First-principles data

Formula & System & Method & Remark & Total Bader charge of the atoms that came from the gas (at the transition state) [e] \\
\hline
bare diamond(100) with symmetric dimers (2×1) & etch step CHF3(g) → CF2 (near the surface, with no covalent bond to it) + F (on 1 C) + H (on 1 C) (CHF3 breaking its C-F bond), simulation box with 1.01 nm² in-plane area & r2SCAN+rVV10 & other bonds change too; r2SCAN+rVV10's magnetism here may be an artefact; charges from the smooth valence density & 0.01 \\